## YAgCuSn in #216
rSCAN results
atomic volume: 19.6 Å³ per atom

## MoCo2Pt in #139, at 2.5 GPa
DFT (PBEsol) results
atomic volume: 12.5 Å³ per atom